DFT results

4H-carborundum, (F<sub>C</sub> + F<sub>i</sub>) complex, at the k site of C, total magnetic moment 0 μ_B for q = +2 and 1 μ_B for q = +1 by r²SCAN (remark: this method missed its lab check) => transition level above valence band (+2/+1) 1.84 eV, transition level below conduction band (+2/+1) 0.77 eV